Computed values

Co2 Mn1 Pt1 in P4mm by revPBE (remark: doubtful: it includes the strain energy of another functional's geometry) => E_f -0.04 eV per atom
Br1 In3 O4 in P4/mmm by DFT-PBEsol => volume 15.7 Å³ per atom
N5 Sb4 in I4/m by DFT-PBE => crystallographic density D_x 6.691 g/cc, mean nearest-neighbour (NN) spacing 2.161 Å, lattice parameter a 7.720 Å, cell parameter along the c axis 4.639 Å, mean distance between the antimony site and the 6 closest atoms 2.372 Å
zincblende gallium arsenide in F-43m, +2% biaxial strain in the (001) plane, other dimensions held by DFT (r2SCAN) => E(ε) − E(0) 8.615 meV per atom, average in-plane normal stress (+ tensile, − compressive) 3.020 GPa